Formula  Symmetry  System  Method  Remark  Mean electron mass [m_e]
Al3GaO4  C2  -1% biaxial strain in the (001) plane  DFT-LDA  doubtful  0.91
strontium metaniobate (SrNb2O6)  P-31m, trigonal  (0001) in-plane biaxial strain of -1.6%  DFT (PBEsol)  -  1.35
carbon disulphide (CS2)  R-3m, rhombohedral  -  r2SCAN+D3(BJ)  doubtful  1.62
CH8N4O4Te  P-1, triclinic  +2% biaxial strain parallel to (100), zero out-of-plane strain  r2SCAN+D3(BJ)  -  1.01
Cu3AgNb4O12  P1  -  DFT (PBEsol)  -  0.96
CsBaBi intermetallic  P4/nmm, tetragonal  at 3 GPa  GLLB-SC  -  0.95
C10H10F6IN2P  C2/m, monoclinic  (100) in-plane biaxial strain of -0.5%  HSE06+D3(BJ)  doubtful  2.27
Rb3NaAu2Sb2  Pm  on the lattice of K3NaAu2Sb2  DFT (PBEsol)  -  0.31
sodium aurate (NaAuO2)  Cmcm, orthorhombic  +1% [010] uniaxial strain  AM05  -  0.78
CuBS2  P21, monoclinic  -0.75% [001] uniaxial strain  hybrid DFT (HSE06)  doubtful  0.92
magnesium lead sulfide MgPb3S4  C2/m, monoclinic  -  rSCAN  -  0.27
ordered PbS0.25Te0.75  R-3m, rhombohedral  +3% biaxial strain parallel to (0001), zero out-of-plane strain  DFT (PBEsol)  -  0.28